We ran LDA on a (100) slab of indium gallium aluminum antimonide In3GaAlSb5 (Imm2, orthorhombic) (film 4.5 angstroms in thickness) (remark: doubtful: it includes the strain energy of another functional's geometry) and found that its surface formation energy is 0.52 J/m².
We ran optPBE-vdW on a (110) slab of intermetallic Mn2CoSn (F-43m, cubic) (film 6.3 angstroms in thickness) (remark: doubtful: it includes the strain energy of another functional's geometry) and found that its surface formation energy is 1.58 J/m².
We ran PET-MAD-S 1.6 (machine-learned potential) on a (101) slab of silver bismuth fluoride AgBiF4 (P4/mmm, tetragonal) (film 6.5 angstroms in thickness) and found that its surface formation energy is 0.35 J/m².
We ran rigid-ion Morse (force field) on a (0001) slab of iron(III) oxide (R-3c, rhombohedral) (film 6.6 angstroms in thickness) and found that its surface formation energy is 3.59 J/m². In the lab, Fe2O3 (R-3c) shows a mean surface energy of 1.35 J/m² (300 K).